According to PBEsol on HSE06 geometries, a complex of nitrogen replacing oxygen and nitrogen replacing oxygen in tetragonal GeO2 (charge +1, spin 1/2, about C1 symmetry, nucleus: Ge with 5 O at 1.84 to 1.93 Å and 1 N at 1.93 Å, 1.93 Å from the atom with the most spin) (remark: this charge is never the stable one; the sign means little, as η is near 1) has a nuclear quadrupole coupling constant C_Q of ⁷³Ge of -26.7 MHz.